formula  symmetry  functional  excess enthalpy over a mechanical mixture of P4mm HfZrCu2Si4 and P4mm HfTiCu2Si4 [meV/atom]
Hf2ZrTiCu4Si8  I4mm, no. 107  DFT (PBE)  9.073